First-principles data

H₂O* → OH* + H* on acac-precovered Ru(10-15) (1.8 acac/nm²), 1.69 nm² cell, acac: acetylacetonate | optB88-vdW//rev-vdW-DF2 (remark: not checked against measurements) | energy change of the surface reaction, each species adsorbed on its own: -0.47 eV